Ga₂Ca₅Ge₅ [No. 12]; r2SCAN meta-GGA; mean Bader atomic volume of calcium 14.7 Å3; mean Bader atomic volume of gallium 22.8 Å3; mean Bader atomic volume of germanium 33.1 Å3